Computed values

Compound & Theory & Remark & Result \\
\hline
W$_3$Mn/a-Al$_2$O$_3$ interface & DFT-r2SCAN & a learned potential made the glass; this method failed a lab check: effective work function on HfO₂ & effective work function 4.041 eV \\
PdAs2 on c-BN(110) & r2SCAN with HSE06 band edges & this method failed its lab check & electron barrier 2.65 eV; hole barrier 3.13 eV \\
F-43m AlP(110)/I4/mmm Bi$_2$O$_2$Se(103) heterojunction & r2SCAN+rVV10 with HSE06 band edges & - & valence offset (film less substrate) -0.15 eV \\
R3m Ga$_3$PO$_7$(11-20)/F-43m CdTe(110) & r2SCAN+rVV10 & - & work of separation 0.92 J/m²; shortest distance across 2.10 Å; interface dipole 0.39 eV \\
Lu$_3$Zr/a-SiO$_2$ interface & r2SCAN with HSE06 band edges & a learned potential made the glass; doubtful & hole barrier 5.945 eV \\
Mo$_3$Si/Si(111) Schottky contact, with interfacial In & r2SCAN with HSE06 band edges & this method failed its lab check & electron barrier 0.81 eV; hole barrier 0.31 eV \\
C2/c SrGa$_4$O$_7$(110)/R-3m Ba$_2$NF(10-14) heterojunction & r2SCAN+rVV10 with HSE06 band edges & - & valence offset (film less substrate) -3.27 eV; conduction offset (film less substrate) -0.74 eV \\
a-Ta$_{0.7}$Sc$_{0.3}$O$_{2.2}$ on a GaN substrate & DFT-r2SCAN & a learned potential made the glass & insulator density 6.110 g/cm³; insulator's optical permittivity 3.789 \\
P4$_2$/mnm IrO$_2$(110)/P-3m1 ZrS$_2$(0001) & r2SCAN+rVV10 & - & shortest distance across 1.62 Å; interface dipole 0.70 eV \\
Y3Ge5 on CdTe(001) & DFT-r2SCAN & - & interface energy -0.17 J/m² \\
V3Si on CdSe(000-1) & DFT-r2SCAN & - & interface energy 0.58 J/m² \\
I4$_1$/amd Sn(100)/Fm-3m CaF$_2$(111) & r2SCAN+rVV10 & this method failed a lab check: work of separation & work of separation 0.29 J/m² \\
ZrRh$_3$/GaAs(001) Schottky contact & DFT-r2SCAN & - & interface energy 0.21 J/m² \\
RuGa/InGaP$_2$(001) Schottky contact & r2SCAN with HSE06 band edges & this method failed its lab check & electron barrier 0.85 eV; hole barrier 0.88 eV \\
largely disordered Ir$_3$Pb/a-ZrO$_2$ interface & DFT-r2SCAN & a learned potential made the glass; this method failed its lab check & effective work function 4.441 eV \\
P6$_3$/mmc Zr(10-11)/P4$_2$/mnm TiO$_2$(110) & r2SCAN+rVV10 & - & shortest distance across 2.14 Å; interface dipole -1.22 eV \\
bilayer ZnCl2 & r2SCAN+rVV10 & this method failed a lab check: normal stiffness & normal stiffness 39.0 GPa/nm \\
Si$_{0.59375}$Ge$_{0.28125}$Sn$_{0.125}$–Si$_{0.21875}$Ge$_{0.6875}$Sn$_{0.09375}$ heterointerface on a (001) Si$_{0.15625}$Ge$_{0.84375}$ substrate & HSE06 + SOC & - & electron barrier from the first layer into the second 0.209 eV; hole barrier from the first layer into the second -0.326 eV; calculated first layer's gap 0.811 eV; calculated second layer's gap 0.694 eV \\
P6/mmm TiB$_2$(10-11)/Ia-3 In$_2$O$_3$(110) & r2SCAN+rVV10 & - & shortest distance across 1.42 Å; interface dipole 0.63 eV \\
P2$_1$/c Pt$_5$Se$_4$(001)/Fm-3m CaF$_2$(110) & r2SCAN+rVV10 & - & shortest distance across 2.59 Å; interface dipole 0.97 eV \\
P42/mnm TaO2(110) on P6/mmm NbAu2(10-10) & r2SCAN+rVV10 & - & work of separation 2.95 J/m²; shortest distance across 2.10 Å; contact potential 0.66 eV \\
P3$_1$21 GeO$_2$(10-10)/Imma MgB$_7$(011) & r2SCAN+rVV10 & - & work of separation 2.85 J/m²; shortest distance across 1.46 Å; interface dipole -0.07 eV \\
TiB2 on CdZnTe2(001) & r2SCAN with HSE06 band edges & this method failed a lab check: a barrier's change between two contacts on one III–V crystal; this method failed a lab check: a barrier's change between two nitrides or other such compounds on Si or Ge & electron barrier 0.89 eV; hole barrier 0.58 eV \\
largely disordered Cd$_3$Al/a-Al$_2$O$_3$ interface, with 7 interfacial O atoms per nm² & DFT-r2SCAN & a learned potential made the glass; this method failed its lab check & effective work function 4.517 eV \\